crystal & case & functional & remark & projection of the CBM state onto In [%] & difference in conduction band edge energy between spin channels (minority minus majority) [eV] \\
\hline
3C-SiC (F-43m) containing 1.8×10²¹ cm⁻³ of substitutional In_C (3.7% of the C sublattice) & periodic dopants in charge state q = 0, undoped lattice parameters from r2SCAN, w/o SOC & HSE06 on r2SCAN geometries & not checked against measurements & 7.3 & 0.017 \\
3C-SiC:In (F-43m, 0.926% of C sites, [In] = 4.5×10²⁰ cm⁻³) & periodic dopants in charge state q = 0, undoped lattice parameters from r2SCAN, w/o SOC & TASK on r2SCAN geometries & not checked against measurements & 1.4 & 0.008 \\